Calculated properties

a mean-field microkinetic model on optB88-vdW//rev-vdW-DF2 (worse than guessing on published processes) gives Ir growth on Ir(100) by thermal ALD with alternating pulses of Ir(C₂H₄)₂(acac) and HCOOH (doses: 10 Pa for 2 s then 100 Pa for 10 s, with 5 s purges, acac: acetylacetonate) (remark: this model missed its lab check; the precursor already loosens a ligand as it lands; the model has no sink for the precursor's carbon, so any that stays limits growth; self-limited growth, with solid C favoured) a net Ir deposition per ALD cycle at 300 °C of 1.7 atoms/nm² and a net Ir deposition per ALD cycle at 400 °C of 1.5 atoms/nm².